First-principles data

We ran r2SCAN+D3(BJ) on In2GaAlP4 (space group P3m1) and found that its C33 is 171.1 GPa, its C44 is 33.99 GPa, its Poisson's ratio (Voigt–Reuss–Hill average) is 0.280, its hardness (Vickers, empirical estimate) is 6.324 GPa, its longitudinal wave speed cL in a polycrystal is 5.771 km s⁻¹ and its shear sound speed (polycrystalline) is 3.188 km s⁻¹.
When MoFeIr₂ (space group Pmmm) (with the lattice vectors of CrFeIr₂) is calculated with DFT (r2SCAN), the Poisson's ratio (Voigt–Reuss–Hill average) is 0.288, the longitudinal wave speed cL in a polycrystal is 5.926 km s⁻¹, the shear sound speed (polycrystalline) is 3.232 km s⁻¹ and the ΘD (elastic) is 451.3 K.
We ran MS-B86bl on Co₂AgCu (space group R3̄m) (moments aligned in the same direction) and found that its electronic density of states near the Fermi level (within about 0.4 eV) is 0.598 states/eV per atom, its near-EF spin polarization is -50.75 % and its largest local magnetic moment (spin contribution) is 1.851 μB.
We ran hybrid DFT (HSE06) on Ga₂AlSbSe₃ (space group Cm) and found that its calculated smallest direct gap is 0.867 eV.
When Mg2GeS4 (space group P-3m1) (on the lattice of Mg2SiS4) is calculated with DD-RSH-CAM, the calculated band gap is 3.4 eV.
When Ta₂V₃W (space group R3̄m) ((112̄0) plane strained biaxially by -1%) is calculated with PET-OMAD-S (machine-learned potential), the strain energy is 2.400 meV/atom and the average in-plane stress (σxx + σyy)/2 (tensile > 0) is -2.607 GPa.
When Nb₂RuCo₃ (space group R3̄m) is calculated with WC, the electronic density of states near the Fermi level (within about 0.2 eV) is 1.519 states/eV per atom.
When Cu₂MnHfS₄ (space group Fmm2) is calculated with hybrid DFT (HSE06), the calculated band gap is 2.8 eV.
When GeSnS2Te2 (space group P-3m1) is calculated with hybrid DFT (HSE06), the electronic density of states near the Fermi level (within about 0.2 eV) is 0.320 states/eV per atom.
When In2SnS (space group I-42d) (+1.5% biaxial strain in the (001) plane) is calculated with GAM, the volume per atom is 35 A^3/atom.
When Ti₅Rh₄Al (space group P4/mmm) is calculated with DFT (PBEsol), the volume per atom is 15 A^3/atom.
We ran DFT-LDA on BaAu2Bi2 (space group P21/m) (remark: doubtful: it includes the strain energy of another functional's geometry) and found that its E_form is -0.5 eV/atom.
When BaSrLaNbO₆ (space group Cm) is calculated with B1WC, the calculated smallest direct gap is 4.771 eV and the median energy of optical transitions is 9.318 eV.
When FePd₂Cu (space group I4/mmm) (moments aligned in the same direction) is calculated with hybrid DFT (HSE06), the net magnetic moment μ is 1.0 μB/atom.
When Ti₆CoS₂ (space group P6̄2m) is calculated with DFT (r2SCAN), the lattice parameter along the a axis is 6.730 Å, the unit cell dimension c is 3.302 Å, the density ρ is 5.260 g/cc and the mean nearest-neighbour (NN) spacing is 2.492 Å.
When SrCaV2O7 (space group C2) is calculated with PET-OMAD-S (machine-learned potential) (remark: without LO-TO splitting), the ω_max(Γ) is 898 cm⁻¹.